Crystal & System & Theory & Remark & Result \\
\hline
amorphous In-Ga-Zn oxide (In:Ga:Zn = 3:2:1) & O atom (bonded to 2 In, 1 Ga and 1 Zn at 1.87 to 2.21 Å), defect-free, quenched sample 3 & HSE06 on r2SCAN geometries & such values missed their lab check; a learned potential made the glass; the sign means little, as η is near 1 & ¹⁷O quadrupole coupling constant (C_Q) -2.93 MHz \\
amorphous Ga-Zn oxide (Ga:Zn = 5:1) & O atom (bonded to 3 Ga; 3.27 Å from the defect) at interstitial H (charge +1; as a hydroxyl; nearest metals Ga at 2.3 Å, Zn at 2.3 Å, Ga at 2.6 Å, Ga at 2.7 Å and Ga at 2.8 Å) & HSE06 on r2SCAN geometries & such values missed their lab check; a learned potential made the glass; includes a lasting rearrangement of the glass & ¹⁷O quadrupole coupling constant (C_Q) 4.41 MHz \\
In-Ga-Zn oxide (amorphous, 2:1:2 metal atomic ratio) & O atom (bonded to 1 In and 3 Zn; 3.97 Å from the defect) at an O vacancy holding one H (charge -1; as H on metal; the missing O was bonded to 3 In and 1 Ga; nearest metals Ga at 1.8 Å, In at 2.2 Å, In at 2.4 Å, In at 2.5 Å and Ga at 3.4 Å) & r²SCAN & such values missed their lab check; a learned potential made the glass; it may ionize in a larger cell; metals trap two of the electrons, and in HSE06 such forms are almost never as stable as charge +1 & ¹⁷O quadrupole coupling constant (C_Q) 1.19 MHz; electric field gradient asymmetry parameter 0.83 \\
In-Ga-Zn oxide (amorphous, 2:3:1 metal atomic ratio) & O atom (bonded to 3 Ga; 3.34 Å from the defect) at interstitial H (charge -1; as H on metal; nearest metals Ga at 1.6 Å, In at 1.9 Å, Ga at 2.9 Å, In at 3.3 Å and Ga at 3.4 Å) & r²SCAN & such values missed their lab check; a learned potential made the glass; usually not the lowest form at this charge; includes a lasting rearrangement of the glass & ¹⁷O quadrupole coupling constant (C_Q) 6.42 MHz; electric field gradient asymmetry parameter 0.12 \\
amorphous In-Ga-Zn oxide (In:Ga:Zn = 2:1:3) & O atom (bonded to 3 In and 1 Zn; 2.71 Å from the defect) at an O vacancy holding one H (charge -1; as H on metal; the missing O was bonded to 3 In and 1 Zn; nearest metals In at 2.0 Å, In at 2.1 Å, Zn at 2.4 Å, Zn at 3.2 Å and Zn at 3.2 Å) & HSE06 on r2SCAN geometries & such values missed their lab check; a learned potential made the glass; it may ionize in a larger cell; metals trap two of the electrons, and in HSE06 such forms are almost never as stable as charge +1; includes a lasting rearrangement of the glass & ¹⁷O quadrupole coupling constant (C_Q) 2.84 MHz \\
a-Ga-Zn-O (cation ratio Ga:Zn = 2:1) & O atom (bonded to 3 Ga; 2.92 Å from the defect) at interstitial H (charge -1; as a hydroxyl; nearest metals Ga at 2.5 Å, Ga at 2.7 Å, Ga at 3.1 Å, Ga at 3.3 Å and Ga at 3.3 Å) & r²SCAN & such values missed their lab check; a learned potential made the glass; metals trap two of the electrons; includes a lasting rearrangement of the glass & ¹⁷O quadrupole coupling constant (C_Q) 5.59 MHz; electric field gradient asymmetry parameter 0.31 \\
non-crystalline Ga2O3 & O atom (bonded to 3 Ga; 2.75 Å from the defect) at an O vacancy (charge 0; the missing O was bonded to 3 Ga; nearest metals Ga at 1.4 Å, Ga at 1.7 Å, Ga at 2.5 Å, Ga at 3.3 Å and Ga at 3.4 Å) & r²SCAN & such values missed their lab check; a learned potential made the glass & ¹⁷O quadrupole coupling constant (C_Q) 5.40 MHz; electric field gradient asymmetry parameter 0.51 \\
amorphous In-Ga-Zn oxide (In:Ga:Zn = 1:3:6) & O atom (bonded to 1 Ga and 3 Zn at 1.92 to 2.08 Å), defect-free, quenched sample 5 & HSE06 on r2SCAN geometries & such values missed their lab check; a learned potential made the glass & ¹⁷O quadrupole coupling constant (C_Q) 2.56 MHz \\
In-Ga-Zn oxide (amorphous, 2:1:1 metal atomic ratio) & O atom (bonded to 4 In; 3.69 Å from the defect) at interstitial H (charge -1; as a hydroxyl; nearest metals Zn at 2.6 Å, In at 2.7 Å, In at 3.0 Å, In at 3.1 Å and In at 3.1 Å) & HSE06 on r2SCAN geometries & such values missed their lab check; a learned potential made the glass; metals trap two of the electrons, and in HSE06 such forms are almost never as stable as charge +1; includes a lasting rearrangement of the glass & ¹⁷O quadrupole coupling constant (C_Q) -2.51 MHz \\
amorphous Ga-Zn oxide (Ga:Zn = 1:5) & O atom (bonded to 1 Ga and 3 Zn; 2.49 Å from the defect) at interstitial H (charge -1; as H on metal; nearest metals Zn at 1.6 Å, Zn at 1.7 Å, Zn at 2.7 Å, Zn at 2.9 Å and Zn at 3.0 Å) & HSE06 on r2SCAN geometries & such values missed their lab check; a learned potential made the glass; usually not the lowest form at this charge; includes a lasting rearrangement of the glass & ¹⁷O quadrupole coupling constant (C_Q) -2.99 MHz \\
In-Ga-Zn oxide (amorphous, 1:4:1 metal atomic ratio) & O atom (bonded to 1 In, 1 Ga and 1 Zn; 3.07 Å from the defect) at an O vacancy holding one H (charge +1; as H on metal; the missing O was bonded to 1 In, 1 Ga and 1 Zn; nearest metals Ga at 1.9 Å, In at 2.1 Å, Zn at 2.2 Å, Ga at 3.5 Å and Zn at 3.6 Å) & LAK on r2SCAN geometries & such values missed their lab check; a learned potential made the glass & ¹⁷O quadrupole coupling constant (C_Q) 5.48 MHz \\
a-In-Zn-O (cation ratio In:Zn = 1:2) & O atom (bonded to 1 In and 2 Zn at 1.88 to 2.07 Å), undefected host, quenched structure no. 6 & r²SCAN & such values missed their lab check; a learned potential made the glass & ¹⁷O quadrupole coupling constant (C_Q) 3.99 MHz; electric field gradient asymmetry parameter 0.42 \\